Computed values

Within r2SCAN+rVV10, KNdTi2O6 [Fm-3m] is found to have an incompressibility of 204 GPa.
Within r2SCAN+rVV10, SnMgLi2Te4 [No. 82] is found to have a net spin moment of 0.0 Bohr magnetons per atom.
TlBaP [No. 62] (temperature: 300) was studied in DFT (r2SCAN), where its c-axis lattice thermal conductivity at 300 K from the Boltzmann transport equation with r2SCAN equals 1.41 W/m·K.
Within hybrid DFT (HSE06), In4S3 [Pnnm] is found to have a theoretical band gap of 1.0 eV.